Calculated properties

With r2SCAN, we obtain for Lu2 O4 Ra1 (Cmcm) a cell volume per atom of 15.5 A^3/atom. Calculations on Cu1 F6 In1 (P42nm) with HSE06 yield a total magnetic moment per atom of 0.00 μB/atom. With r2SCANh, we obtain for Cu1 Li1 S2 Zn1 (P3m1) a calculated E_gap of 1.66 eV. With r2SCAN, we obtain for Co2 P1 (Fm-3m) (no spin) a density of 7.43 g/cc, an E_coh of 4.73 eV atom⁻¹ and an electronic density of states at the Fermi level N(E_F) of 0.445 per eV per atom. Measurements on Co2 P1 (C23, Pnma) find a density of 7.5 g/cm³. Calculations on Br8 Na2 Ti3 (R3m) with r2SCAN+rVV10 yield a calculated E_g^dir of 0.68 eV. Calculations on F6 Fe1 Ni1 (C2/c) with r2SCAN+U yield a heat of formation of -2.20 eV atom⁻¹. Calculations on B2 Gd1 Ir3 (P6/mmm) with r2SCAN yield a bulk modulus K of 262 GPa. With r2SCAN with independent particles and HSE06's gap, we obtain for HgO (P42/ncm) (gap: HSE06, wavelength: 589, thickness: 500) an ε_∞ (IPA) of 5.05. Calculations on Fe2ReO6 (P42/mnm) with r2SCAN yield a largest altermagnetic splitting between spin-up and spin-down bands of 0.58 eV, an average altermagnetic spin splitting of 0.108 eV and a stabilization energy of the best altermagnetic state over the best non-altermagnetic state of 41.8 meV per magnetic atom. With PBE, we obtain for ScPdSn (Pnma) a total magnetic moment per atom of 0.00 μB/atom. With r2SCAN+U+rVV10, we obtain for CsCrF4 (C2/c) (remark: the magnetic order is undecided) a maximum atomic magnetic moment μ_max of 2.35 μ_B, a saturation magnetization of 0.31 T and an energy by which FM order is favored over the best competing order of 0.0 meV per magnetic atom. Calculations on AlOBr (Pmmn) with r2SCAN+D4 yield a cell volume per atom of 16.5 A^3/atom. Calculations on Cl5 Cr1 K3 (Cmcm) with r2SCAN+U+rVV10 yield a total magnetic moment per atom of 0.00 μB/atom. With G₀W₀@r2SCAN, we obtain for B4 MgS a minimum over k of E_c(k) − E_v(k) in r2SCAN-based G0W0 of 5.60 eV and a difference between the direct and fundamental band gaps (G0W0 from r2SCAN) of 0.00 eV. Calculations on Fe1 O3 Zn1 (P-1) with r2SCAN+U yield a cell volume per atom of 10.1 A^3/atom. Calculations on Rh6BeAs4 (P-6m2) with r2SCAN yield a cell volume per atom of 15.1 A^3/atom.